Simulation summary

| formula | system | theory | remark | net Bader charge of the zirconium atom in the ground state [e] | Zr Bader charge (core-hole state, incl. hole charge) [e] |
|---|---|---|---|---|---|
| bare monoclinic-phase ZrO₂ (1̄11) substrate | surface Zr atom (bonded to 5 O, and to C of the adsorbate; 1.0 Å below the adsorbate-free surface's top heavy atom) beside reacted CF2 (split into CF (on O and Zr) and F (on Zr)), 0.75 nm⁻² coverage | r2SCAN on r2SCAN+rVV10 geometries | other products may be lower | 2.58 | 2.58 |